Simulation summary

Q: What does r2SCAN+U+rVV10 shifted to the HSE06 gap give for CoHPO3·H2O [Pca21]?
A: The static index of refraction (electronic only) is 1.64, the high-frequency dielectric constant is 2.70, the refractive index n (λ = 589 nm) is 1.66, the birefringence in the long-wavelength limit is 0.023, the Δn(589 nm) is 0.024 and the Abbe number (ν_d) is 58.

Task: estimate the r2SCAN+rVV10 shifted to the HSE06 gap result for C26H26Cd2N4O10 [No. 2].
Answer: static index of refraction (electronic only) 1.73, high-frequency dielectric constant 2.99, refractive index n (λ = 589 nm) 1.77, birefringence in the long-wavelength limit 0.238, Δn(589 nm) 0.264 and Abbe number (ν_d) 27

Q: What does r2SCAN shifted to the HSE06 gap give for Cr2S3 [No. 2]?
A: The static index of refraction (electronic only) is 3.24, the high-frequency dielectric constant is 10.5, the refractive index n (λ = 589 nm) is 3.91, the birefringence in the long-wavelength limit is 0.054, the Δn(589 nm) is 0.398 and the lowest photon energy with direct absorption coefficient α_dir ≥ 1 μm⁻¹ is 1.73 eV.

Task: estimate the r2SCAN+rVV10 shifted to the HSE06 gap result for K3Ca2PaS6 [No. 12].
Answer: static index of refraction (electronic only) 2.08, high-frequency dielectric constant 4.32, refractive index n (λ = 589 nm) 2.17, birefringence in the long-wavelength limit 0.065, Δn(589 nm) 0.082 and Abbe number (ν_d) 16

Task: estimate the r2SCAN+rVV10 shifted to the HSE06 gap result for Ba3GeO [No. 74].
Answer: static index of refraction (electronic only) 3.95, high-frequency dielectric constant 15.6, refractive index n (λ = 589 nm) 3.36, birefringence in the long-wavelength limit 0.253, Δn(589 nm) 0.762 and lowest photon energy with direct absorption coefficient α_dir ≥ 1 μm⁻¹ 0.43 eV

Task: estimate the r2SCAN shifted to the HSE06 gap result for LuGaO3 [P63cm].
Answer: static index of refraction (electronic only) 1.93, high-frequency dielectric constant 3.71, refractive index n (λ = 589 nm) 1.96, birefringence in the long-wavelength limit 0.005, Δn(589 nm) 0.004 and Abbe number (ν_d) 46

Q: What does r2SCAN+rVV10 shifted to the HSE06 gap give for ordered BaTe0.25Se0.75 [No. 139]?
A: The static index of refraction (electronic only) is 2.23, the high-frequency dielectric constant is 4.97, the refractive index n (λ = 589 nm) is 2.38, the birefringence in the long-wavelength limit is 0.001, the Δn(589 nm) is 0.002 and the lowest photon energy with direct absorption coefficient α_dir ≥ 1 μm⁻¹ is 2.80 eV.

Task: estimate the r2SCAN+rVV10 shifted to the HSE06 gap result for KAg2LaCl6 [No. 146].
Answer: static index of refraction (electronic only) 1.80, high-frequency dielectric constant 3.23, refractive index n (λ = 589 nm) 1.83, birefringence in the long-wavelength limit 0.004, Δn(589 nm) 0.004 and Abbe number (ν_d) 32

Task: estimate the r2SCAN+rVV10 shifted to the HSE06 gap result for CeMgI6 [P-31m].
Answer: static index of refraction (electronic only) 2.24, high-frequency dielectric constant 5.01, refractive index n (λ = 589 nm) 2.57, birefringence in the long-wavelength limit 0.109, Δn(589 nm) 0.278 and lowest photon energy with direct absorption coefficient α_dir ≥ 1 μm⁻¹ 1.79 eV

Task: estimate the r2SCAN+rVV10 shifted to the HSE06 gap result for C14H10Br2N2 [No. 14].
Answer: static index of refraction (electronic only) 1.98, high-frequency dielectric constant 3.93, refractive index n (λ = 589 nm) 2.12, birefringence in the long-wavelength limit 0.643, Δn(589 nm) 0.883 and lowest photon energy with direct absorption coefficient α_dir ≥ 1 μm⁻¹ 3.19 eV

Task: estimate the r2SCAN shifted to the HSE06 gap result for Rb3NpF6 [No. 14].
Answer: static index of refraction (electronic only) 1.46, high-frequency dielectric constant 2.13, refractive index n (λ = 589 nm) 1.47, birefringence in the long-wavelength limit 0.024, Δn(589 nm) 0.031 and lowest photon energy with direct absorption coefficient α_dir ≥ 1 μm⁻¹ 4.51 eV

Task: estimate the r2SCAN shifted to the HSE06 gap + spin-orbit coupling result for ScIrF6 [No. 148].
Answer: static index of refraction (electronic only) 1.63, high-frequency dielectric constant 2.64, refractive index n (λ = 589 nm) 1.65, birefringence in the long-wavelength limit 0.022, Δn(589 nm) 0.025 and Abbe number (ν_d) 45